First-principles data

Task: estimate the r2SCAN result for Li2CdCl2Br2 [Cmmm].
Answer: computed band gap 3.78 eV

Task: estimate the HSE06 result for Lu₂ScZrP₄ [P2/m].
Answer: computed band gap 0.00 eV

Q: What does HSE06 give for Cs₄TlCl₅ [I4] (+2.4% uniaxial strain along [100], other dimensions held)?
A: The computed band gap is 5.27 eV.

Task: estimate the r²SCAN+D4 result for Be2CdSe2Te [Cmc21].
Answer: computed band gap 2.06 eV

Q: What does SOGGA11-X give for V2Se2BrCl [Pm]?
A: The computed band gap is 2.57 eV.

Task: estimate the BEEF-vdW result for TiNbAgAl5 [P4/mmm].
Answer: computed band gap 0.00 eV

Q: What does HSE06+D3(BJ) give for Sn₂Se₃ [C2/m]?
A: The computed band gap is 0.00 eV.

Task: estimate the HISS result for GdSc₄ [I4/mmm].
Answer: computed band gap 0.00 eV

Task: estimate the DD-r²SCANH result for CdI2-type SiS₂ (+2.4% shear strain between [11-20] and [0001]).
Answer: computed band gap 2.50 eV

Q: What does WC give for ordered SrSe₀.₅Te₀.₅ [P4/mmm]?
A: The computed band gap is 1.84 eV.

Q: What does TM give for ordered Ta₅Mo₀.₅W₀.₅ [C2/m] (-0.75% biaxial strain in the (001) plane)?
A: The computed band gap is 0.00 eV.

Q: What does HSE12s give for Nb2O5 [C2/m] (+3% uniaxial strain along [001])?
A: The computed band gap is 4.28 eV.
Experimentally, unstrained Nb2O5 (orthorhombic, Pbam) has a band gap of 3.5 eV.